Ba3BiO5 (space group Pmn2_1, #31) was studied in r2SCAN+rVV10, where its crystal density equals 6.93 g/cm3, its energy relative to competing phases equals 17 meV per atom and its cohesive energy of the solid equals 5.01 eV/atom.
Within r²SCAN, OsSbP (space group Pmn21) is found to have a crystal density of 10.50 g/cm3, an energy relative to competing phases of 54 meV per atom and a cohesive energy of the solid of 4.93 eV/atom.
Rh7AsP3 (space group R3m, #160) was studied in r²SCAN, where its crystal density equals 8.82 g/cm3, its energy relative to competing phases equals 61 meV per atom, its cohesive energy of the solid equals 5.38 eV/atom and its density of states at the Fermi level equals 0.25 per eV per atom.
BaCu3MnN3 (space group P-6m2, #187) was studied in r²SCAN, where its crystal density equals 5.96 g/cm3, its energy relative to competing phases equals 306 meV per atom, its cohesive energy of the solid equals 4.02 eV/atom and its density of states at the Fermi level equals 0.15 per eV per atom.
Within r²SCAN, ScHfMo3C5 (space group Pmn2_1, #31) is found to have a crystal density of 8.66 g/cm3, an energy relative to competing phases of 6 meV per atom, a cohesive energy of the solid of 7.00 eV/atom and a density of states at the Fermi level of 0.41 per eV per atom.
Within r2SCAN+rVV10, LaCuBi2 (space group P4/nmm) is found to have a crystal density of 9.77 g/cm3, an energy relative to competing phases of 5 meV per atom, a cohesive energy of the solid of 4.02 eV/atom and a density of states at the Fermi level of 0.31 per eV per atom.
Within PBEsol, Mg2Ir3Te6 (space group P-31m, #162) is found to have a crystal density of 8.98 g/cm3, an energy relative to competing phases of 138 meV per atom and a density of states at the Fermi level of 0.38 per eV per atom.
Within r2SCAN+rVV10, Sc3HfC3 (space group I4_132, #214) is found to have a crystal density of 5.63 g/cm3, an energy relative to competing phases of 27 meV per atom, a cohesive energy of the solid of 6.82 eV/atom and a density of states at the Fermi level of 0.06 per eV per atom.
Within r²SCAN, ScTaN2 (space group P6_3/mmc, #194) is found to have a crystal density of 9.83 g/cm3, a cohesive energy of the solid of 7.26 eV/atom and a density of states at the Fermi level of 0.007 per eV per atom.
Ba12Lu22AgScO48 (space group P1, #1) was studied in r²SCAN, where its crystal density equals 8.50 g/cm3.
Within r²SCAN, CsSc2PaS4 (space group P6_3/mmc, #194) is found to have a crystal density of 5.45 g/cm3, an energy relative to competing phases of 19 meV per atom, a cohesive energy of the solid of 5.30 eV/atom and a density of states at the Fermi level of 0.39 per eV per atom.
ZnB2O4 (space group C2/c) was studied in r²SCAN, where its crystal density equals 4.47 g/cm3, its energy relative to competing phases equals 62 meV per atom and its cohesive energy of the solid equals 5.89 eV/atom. Experimentally, ZnB2O4 (phase not stated) has a density of 4.2 g/cm³ (single crystal).
Within r2SCAN+rVV10, Pt8Cu3Ag5 (space group R-3m, #166) is found to have a crystal density of 15.93 g/cm3, an energy relative to competing phases of 16 meV per atom, a cohesive energy of the solid of 4.93 eV/atom and a density of states at the Fermi level of 0.39 per eV per atom.
Within r²SCAN, Mn11NiP23N (space group P1) is found to have a crystal density of 4.75 g/cm3, an energy relative to competing phases of 100 meV per atom, a cohesive energy of the solid of 3.77 eV/atom and a density of states at the Fermi level of 0.21 per eV per atom.
Rh2TlAs2 (space group P4/nmm, #129) was studied in r²SCAN, where its crystal density equals 9.75 g/cm3, its energy relative to competing phases equals 209 meV per atom, its cohesive energy of the solid equals 3.97 eV/atom and its density of states at the Fermi level equals 0.57 per eV per atom.
Lu3CuS5 (space group P2/m) was studied in r2SCAN+rVV10, where its crystal density equals 6.36 g/cm3, its energy relative to competing phases equals 55 meV per atom and its cohesive energy of the solid equals 5.62 eV/atom.
Within rev-vdW-DF2, Ga8AsBr8Cl7 (space group C2, #5) is found to have a crystal density of 3.54 g/cm3 and an energy relative to competing phases of 101 meV per atom.
CsMgH3 (space group Pmmn) was studied in r2SCAN+rVV10, where its crystal density equals 3.15 g/cm3, its energy relative to competing phases equals -4 meV per atom and its cohesive energy of the solid equals 2.28 eV/atom.
CaMg3Te4 (space group P-3m1, #164) was studied in r2SCAN+rVV10, where its crystal density equals 3.80 g/cm3, its energy relative to competing phases equals 125 meV per atom and its cohesive energy of the solid equals 3.34 eV/atom.
Within r²SCAN, Hf2Al2C3Bi (space group R-3m) is found to have a crystal density of 8.99 g/cm3, an energy relative to competing phases of 67 meV per atom, a cohesive energy of the solid of 6.19 eV/atom and a density of states at the Fermi level of 0.17 per eV per atom.
Within r2SCAN+rVV10, GaAlSe3 (space group Cmc2_1, #36) is found to have a crystal density of 4.84 g/cm3, an energy relative to competing phases of 15 meV per atom and a cohesive energy of the solid of 3.81 eV/atom.
L12 Pd3Au (space group Pm-3m) was studied in r²SCAN, where its crystal density equals 13.76 g/cm3, its energy relative to competing phases equals 0 meV per atom, its cohesive energy of the solid equals 3.99 eV/atom and its density of states at the Fermi level equals 1.03 per eV per atom.
Zr3Al2Si (space group Cmcm) was studied in r²SCAN, where its crystal density equals 5.12 g/cm3, its energy relative to competing phases equals 36 meV per atom, its cohesive energy of the solid equals 5.50 eV/atom and its density of states at the Fermi level equals 0.55 per eV per atom.
Within r²SCAN, Co2TaGe (space group I4/mmm, #139) is found to have a crystal density of 11.94 g/cm3, an energy relative to competing phases of 182 meV per atom, a cohesive energy of the solid of 5.47 eV/atom and a density of states at the Fermi level of 0.46 per eV per atom.